* W3MoSe7Te (Pm), neutral Te-on-Se antisite (site 4 of 7), 24-atom cell: HISS+SOC calculated maximum bandgap in the neighbourhood of the Fermi energy 1.269 eV, calculated gap between the highest occupied and lowest unoccupied levels 1.269 eV
* Sc$_{6}$RhAs$_{2}$ (P$\bar{6}$2m), (10$\bar{1}$0) surface, slab thickness = 19.0 Å: optB86b-vdW DOS within ~0.2 eV of E$_{F}$ 1.236 states/eV per atom
* silver aluminum sulfide (AgAlS$_{2}$) (P3m1), Hg$_{\mathrm{Al}}$ center, sublattice concentration 1/9: MACE-MPA-0+D3(BJ) (machine-learned potential) substitution energy 3.35 eV
* TaSn$_{2}$Se$_{6}$, V$_{\mathrm{Se}}^{0}$ center (next to 1 Sn and 2 Ta) in a sheet, 27-atom supercell: r²SCAN DOS within ~0.4 eV of E$_{F}$ 0.283 states/eV per atom
* Au$_{3}$Ag$_{3}$In$_{2}$ (P3m1), Ag$_{\mathrm{In}}^{0}$ center (next to 3 Ag and 6 In), 32-site supercell, all Δμ = 0 relative to the elemental phases: HSE (remark: doubtful: it includes the strain energy of another functional's geometry) ΔE$_{f}$ -0.57 eV
* Sn$_{2}$Ge$_{3}$Si$_{7}$ (Cm), Al$_{\mathrm{Ge}}$ center (next to 2 Ge and 2 Si), sublattice concentration 1/9: optB88-vdW (remark: doubtful: it includes the strain energy of another functional's geometry) substitution energy 0.04 eV
* Pb$_{8}$Se$_{5}$Te$_{3}$ (R$\bar{3}$m): HSE a-axis lattice constant 4.454 Å, unit-cell parameter c 87.27 Å
* PZT 50/50 (Pb$_{2}$ZrTiO$_{6}$) (Cm), Y$_{\mathrm{Zr}}$ center, sublattice concentration 1/4: GGA-PBEsol substitution energy 2.57 eV
* Cd$_{5}$S$_{2}$Se$_{3}$ (Cm), V$_{\mathrm{Se}}^{0}$ center (site 1 of 3), 30-atom supercell: DD-r2SCANH calculated maximum bandgap in the neighbourhood of the Fermi energy 1.930 eV, calculated gap between the highest occupied and lowest unoccupied levels 1.930 eV
* In8Te3Se4S (P3m1), Bi substituting for Se (site 3 of 4), 1 in 12: SCAN+rVV10 (remark: doubtful: it includes the strain energy of another functional's geometry) substitution energy 1.93 eV
* ScInN2 (Pmma): MACE-MPA-0 (machine-learned potential) G$_{H}$ 100.7 GPa, Hill-averaged Young's modulus 251.2 GPa, Voigt-Reuss-Hill Poisson ratio ν$_{VRH}$ 0.247, aggregate compressional wave velocity V$_{P}$ 6.861 km s⁻¹, polycrystalline transverse sound velocity 3.974 km s⁻¹, Debye temperature from elastic constants 570.0 K
* K$_{2}$OsO$_{2}$F$_{4}$ (C2/m): GGA-PBEsol formation energy -2.06 eV atom⁻¹